Computed values

1. CuInSTe (space group No. 9), temperature: 300: r²SCAN lattice thermal conductivity in its best direction at 300 K by the Boltzmann equation in r2SCAN 6.67 W/(m K), mean lattice thermal conductivity with one isotope of each element at 300 K by the Boltzmann equation in r2SCAN 5.97 W/(m K), share of the heat-carrying phonons' scattering that is by four-phonon collisions at 300 K by the Boltzmann equation in r2SCAN 15.2 %, free path beyond which half of the heat is carried at 300 K by the Boltzmann equation in r2SCAN 120.7 nm, lattice thermal conductivity along a at 300 K by the Boltzmann equation in r2SCAN 5.87 W/(m K), lattice thermal conductivity along b at 300 K by the Boltzmann equation in r2SCAN 5.18 W/(m K)